DFT results

With r2SCAN+D4, we obtain for tetragonal In$_3$Al$_2$P$_5$ (I$\bar{4}$m2) a formation energy of -0.50 eV per atom. With hybrid DFT (HSE06), we obtain for triclinic Mg$_3$Zn$_3$S$_2$Te$_4$ (P1) a formation energy of -0.91 eV per atom. Calculations on tetragonal Sn$_2$GeSi (I$\bar{4}$2d) with hybrid DFT (HSE06) yield a formation energy of 0.09 eV per atom. Calculations on orthorhombic ScGaN$_2$ (Pmc2$_1$) with rev-vdW-DF2 yield a formation energy of -1.16 eV per atom. Calculations on triclinic ZnCdAl$_3$GaO$_8$ (P$\bar{1}$) with DFT (r2SCAN) yield a formation energy of -2.42 eV per atom. With PET-MAD-S 1.6 (machine-learned potential), we obtain for tetragonal Cd$_4$S$_2$SeTe (I$\bar{4}$2m) a formation energy of -0.73 eV per atom. With MACE-MPA-0 (machine-learned potential), we obtain for trigonal TiCo$_2$ZnGe$_2$ (P$\bar{3}$m1) a formation energy of -0.28 eV per atom. Calculations on ZrIrPtAu (Pmmm) with DFT-LDA yield a formation energy of -0.75 eV per atom. With SG4, we obtain for tetragonal LaSc$_2$Ga$_2$ (I4/mmm) a formation energy of -0.52 eV per atom. Calculations on Pt4Pd3In (I4/mmm) with DFT (r2SCAN) yield a formation energy of -0.25 eV per atom. Calculations on Nb2Zn (I4/mmm) with RPA@r2SCAN yield a formation energy of 0.03 eV per atom. Calculations on trigonal MgYNi$_2$Si$_2$ (P$\bar{3}$m1) with DFT (r2SCAN) yield a formation energy of -0.66 eV per atom. With SevenNet-0 (machine-learned potential), we obtain for tetragonal Ba$_2$Mg$_2$As$_2$O (I4/mmm) (remark: doubtful: it relaxed to a cell whose proportions differ from the given one's by over 8%) a formation energy of -1.44 eV per atom. With AM05, we obtain for γ-FeSi$_2$ a formation energy of -0.40 eV per atom. Experiment gives FeSi2 (β-lebeauite, Cmce) a formation enthalpy of -19.4 kcal/mol (298 K). Calculations on rhombohedral Mo$_2$SSe$_2$Te (R3m) with MACE-MPA-0+D3(BJ) (machine-learned potential) yield a formation energy of -0.63 eV per atom. Calculations on trigonal BaTa$_2$F$_6$ (P$\bar{3}$1m) with DFT (PBEsol) yield a formation energy of -2.66 eV per atom.